Simulation summary

| crystal | symmetry | functional | volume [Å³/atom] |
|---|---|---|---|
| hexagonal Pr5Zr3Ni16As12 | P-62m | r2SCAN | 15.8 |
| tetragonal YbNi4As2 | P4_2/mnm | r2SCAN | 13.7 |
| monoclinic RbCe(CO3)2 | C2/c | r2SCAN+U | 14.8 |
| Au2In | I4/mmm | r2SCAN | 19.4 |
| orthorhombic NiVO(PO4)2 | Pnma | r2SCAN+U | 12.7 |
| monoclinic Tb4Fe3B6 | C2/m | r2SCAN | 13.9 |
| monoclinic Li2Sc2HfS6 | C2/m | r2SCAN | 19.6 |
| monoclinic Ba4SnI4 | C2/m | r2SCAN+rVV10 | 48.7 |